Simulation summary

Mg5SeTe4 (I-4m2), -3% (001) biaxial strain by PET-OMAD-S (machine-learned potential) -> energy relative to the unstrained cell 6.436 meV/atom, mean in-plane stress, positive in tension -1.111 GPa
HfZrS3Te (Cm), +0.75% (100) biaxial strain by vdW-DF2 -> energy relative to the unstrained cell 1.014 meV/atom, mean in-plane stress, positive in tension 0.859 GPa
Ba2BiTaO6 (R-3), +2% biaxial strain in the (10-10) plane by PET-OMat-S (machine-learned potential) -> energy relative to the unstrained cell 3.734 meV/atom, mean in-plane stress, positive in tension 2.886 GPa
rhombohedral LaAlO3 (R-3c), -4.5% biaxial strain in the (0001) plane, other dimensions held by MACE-MPA-0 (machine-learned potential) -> energy relative to the unstrained cell 71.86 meV/atom, mean in-plane stress, positive in tension -24.74 GPa
hexagonal-diamond Ge (P63/mmc), +3% strain along [1-100], no Poisson relaxation by r²SCAN -> energy relative to the unstrained cell 7.872 meV/atom, uniaxial stress, positive in tension 4.064 GPa
rutile-type SiO2, -1% axial strain in the [100] direction by r²SCAN -> energy relative to the unstrained cell 0.951 meV/atom, uniaxial stress, positive in tension -3.529 GPa
BaYF5 (P4/mmm), -0.75% (001) biaxial strain by r²SCAN -> energy relative to the unstrained cell 1.018 meV/atom, mean in-plane stress, positive in tension -1.562 GPa
M'-YTaO4 (P2/c), (100)-plane biaxial strain: +2%, cell clamped out of plane by GGA-PBEsol -> energy relative to the unstrained cell 9.964 meV/atom, mean in-plane stress, positive in tension 6.277 GPa
Ga3P2As (P3m1), -2.25% biaxial strain in the (0001) plane, other dimensions held by GFN1-xTB (tight binding) -> energy relative to the unstrained cell 12.27 meV/atom, mean in-plane stress, positive in tension -3.929 GPa
BSe (R-3m), (0001)-plane biaxial strain: +1.6%, cell clamped out of plane by LDA -> energy relative to the unstrained cell 6.895 meV/atom, mean in-plane stress, positive in tension 4.446 GPa
h-BN (P63/mmc), +3.6% shear strain between [11-20] and [0001] by LDA -> energy relative to the unstrained cell 0.213 meV/atom, shear stress 0.216 GPa
Cs2CaCd2S4 (C2/m), +1.2% axial strain in the [100] direction by GGA-PBEsol -> energy relative to the unstrained cell 0.499 meV/atom, uniaxial stress, positive in tension 0.471 GPa
Sn4SSe3 (R-3m), -1.2% axial strain in the [1-100] direction by HSE -> energy relative to the unstrained cell 0.746 meV/atom, uniaxial stress, positive in tension -0.755 GPa
Sr3CaSe8 (P2), +2.4% strain along [001], no Poisson relaxation by r²SCAN -> energy relative to the unstrained cell 2.848 meV/atom, uniaxial stress, positive in tension 1.308 GPa
GaPbIO6 (P312), -0.5% (0001) biaxial strain by SCAN -> energy relative to the unstrained cell 0.737 meV/atom, mean in-plane stress, positive in tension -1.324 GPa
InBiO2 (P63/mmc), -2.4% biaxial strain in the (11-20) plane by HSE (remark: doubtful) -> energy relative to the unstrained cell 15.12 meV/atom
scheelite-type SrMoO4 (I41/a), +4.5% biaxial strain in the (100) plane by r²SCAN -> energy relative to the unstrained cell 18.36 meV/atom, mean in-plane stress, positive in tension 4.221 GPa
TaIrGe (F-43m), -1% biaxial strain in the (110) plane by GGA-PBEsol -> energy relative to the unstrained cell 3.975 meV/atom, mean in-plane stress, positive in tension -3.671 GPa
In4AsPSb2 (Cm), +2.4% shear strain between [010] and [100] by r2SCAN+SOC -> energy relative to the unstrained cell 1.115 meV/atom, shear stress 0.482 GPa
Cs4TlI4Cl (I4), +1.6% axial strain in the [100] direction by PET-OMAD-S (machine-learned potential) -> energy relative to the unstrained cell 0.583 meV/atom, uniaxial stress, positive in tension 0.226 GPa
Ag7Sn (Fm-3m), (111)-plane biaxial strain: +1.5%, cell clamped out of plane by SevenNet-0 (machine-learned potential) -> energy relative to the unstrained cell 4.305 meV/atom, mean in-plane stress, positive in tension 2.336 GPa
Mg2Cu3S4Te (R3m), +3% uniaxial strain along [0001] by PET-OMat-S (machine-learned potential) -> energy relative to the unstrained cell 4.615 meV/atom, uniaxial stress, positive in tension 2.275 GPa
Pb3Sn2SeTe4 (I4mm), +2.4% strain along [100], no Poisson relaxation by PET-OMAD-S (machine-learned potential) -> energy relative to the unstrained cell 3.841 meV/atom, uniaxial stress, positive in tension 1.593 GPa
rutile GeO2 (P42/mnm), -0.8% axial strain in the [001] direction by LDA -> energy relative to the unstrained cell 0.770 meV/atom, uniaxial stress, positive in tension -3.287 GPa